Simulation summary

| compound | system | theory | remark | BE(Rh 3d5/2) relative to the Fermi edge with single-line experimental calibration [eV] | Rh 3d5/2 relative binding energy (substrate line set to zero) [eV] |
|---|---|---|---|---|---|
| bare Rh(111) slab | surface Rh atom (bonded to 9 Rh, and to C of the adsorbate; 0.1 Å above the adsorbate-free surface's top heavy atom) beside intact adsorbed pyridine, surface coverage 1.01 nm⁻² | RPBE ΔSCF on r2SCAN+rVV10 geometries | its lab check passed, but had no case like this | 306.83 | -0.39 |